First-principles data

compound, space group, measured, theory, result
Ge1 Ni1, "P4/nmm, #129", -, r2SCAN meta-GGA, reflectance (450 nm) 51 %; reflectance (550 nm) 55 %; reflectance (633 nm) 60 %; reflectance (650 nm) 60 %
Ag6SbAsS6, R3, -, r2SCAN meta-GGA, elastic constant (C11) 53.1 GPa; elastic constant (C12) 24.4 GPa; elastic constant (C13) 27.6 GPa; elastic constant (C33) 31.2 GPa; elastic constant (C44) 9.4 GPa; elastic constant (C14) -1.4 GPa
Al1 In2 Pt3 Zr3, "Amm2, #38", -, r2SCAN meta-GGA, mean interband ε2 from 800 to 2500 nm 21
Co2 Ni1 Pt9, "P4/mmm, #123", -, r2SCAN meta-GGA, field gradient Vzz (Co) -0.87 ×10²¹ V/m²; field gradient's asymmetry (Co) 0.00; quadrupole coupling size (Co) 8.84 MHz; highest NQR line (Co) 1.89 MHz; field gradient Vzz (Ni) -5.82 ×10²¹ V/m²; field gradient's asymmetry (Ni) 0.00
Na3TlPa2Te6, C2/m, -, r²SCAN+rVV10, nearest neighbours (Pa–Te) 2.94 Å; nearest neighbours (Na–Te) 3.13 Å; nearest neighbours (Tl–Te) 3.35 Å
Ca1 Ni4 Si2, "P42/mnm, #136", -, r2SCAN meta-GGA, interband ε2 (3 eV) 8.7; interband ε2 (5 eV) 6.2
Ag1 Ge1 Se4 Sn2, "P2/m, #10", -, r2SCAN meta-GGA, volume 23.9 Å³ per atom
N1 Sc4 Si2, "I4/mmm, #139", -, r2SCAN meta-GGA, "electrons per atom (filled shells, Sc 3d) 1.7; band centre from the Fermi level (filled shells, Sc 3d) -2.67 eV; electrons per atom (filled shells, Si 3p) 3.5; band centre from the Fermi level (filled shells, Si 3p) -2.42 eV; electrons per atom (filled shells, N 2p) 4.2; band centre from the Fermi level (filled shells, N 2p) -4.64 eV"
Ag1 O1 Sc3, "Cmcm, #63", -, r2SCAN meta-GGA, nearest neighbours (Sc–O) 2.25 Å; nearest neighbours (Sc–Ag) 2.84 Å
Cu1 F6 K1 Ni1, "Ima2, #46", -, HSE06 hybrid DFT, calculated least direct gap 1.89 eV
Al3 Ga2 Sr1, "C2/m, #12", -, r2SCAN meta-GGA, nearest neighbours (Ga–Ga) 2.51 Å; nearest neighbours (Ga–Al) 2.58 Å; nearest neighbours (Sr–Ga) 3.24 Å
Cd2 Cs3 F9 K1, "P-3m1, #164", -, r2SCAN meta-GGA, plasma frequency 0.61 eV; rms Fermi velocity 1.00 ×10⁵ m/s; resistivity times mean free path 146 ×10⁻¹⁶ Ω m²; lowest plasma frequency 0.44 eV; highest plasma frequency 0.68 eV; resistivity times mean free path along best axis 125 ×10⁻¹⁶ Ω m²
Ti3Nb3B4, Amm2, -, r2SCAN meta-GGA, "electrons per atom (filled shells, Ti 3d) 2.8; band centre from the Fermi level (filled shells, Ti 3d) -1.46 eV; electrons per atom (filled shells, Nb 4d) 4.2; band centre from the Fermi level (filled shells, Nb 4d) -2.28 eV; electrons per atom (filled shells, B 2p) 2.6; band centre from the Fermi level (filled shells, B 2p) -2.98 eV"
Al2 O3, "Pnnm, #58", "Al2 O3 (phase not stated): band gap = 8.8 eV; Al2 O3 (α, R-3c): band gap = 8.8 eV (direct)", HSE06 hybrid DFT, calculated least direct gap 5.22 eV; calculated band gap with spin-orbit coupling 5.22 eV
CuZnGa4, I4/mcm, -, r2SCAN meta-GGA, quadrupole coupling size (Zn) 14.0 MHz; highest NQR line (Zn) 4.21 MHz; field gradient Vzz (Ga) 1.53 ×10²¹ V/m²; field gradient's asymmetry (Ga) 0.43; quadrupole coupling size (Ga) 6.35 MHz; highest NQR line (Ga) 3.27 MHz
Lu3Ga5O12 garnet, -, -, r2SCAN meta-GGA, distance to the next valence band 0.00 eV